DFT results

Crystal & Symmetry & System & Method & Remark & ²⁷Al isotropic hyperfine coupling constant [MHz] & b(²⁷Al) = (A∥ − A_iso)/2 [MHz] \\
\hline
alpha-alumina & R-3c, No. 167 & H interstitial complexed with substitutional Mg on the Al site, charge +2, spin 1, about C1 symmetry, nucleus: Al with 6 O at 1.83 to 2.01 Å, 1.99 Å from the atom with the most spin & HSE06 & the isotropic part lacks core polarization & -12.7 & -0.49 \\
aluminum nitride & - & substitutional C on the N site, charge +2, spin 1/2, about Cs symmetry, nucleus: Al with 3 N at 1.84 to 1.89 Å and 1 C at 2.30 Å, 2.3 Å from the atom with the most spin, mean of 2 alike & HSE06 & this charge is never the stable one; the ground state is unsure; the isotropic part lacks core polarization & 25.2 & 8.32 \\